DFT results

Zr₂ScFe₂Cu [No. 107], +2.4% equibiaxial strain in (110) | DFT (r2SCAN) | strain component in the direction normal to (110) -1.503 %
CaC2 [I4/mmm], -1.2% biaxial strain in the (110) plane | DFT-PBEsol | strain component in the direction normal to (110) 0.416 %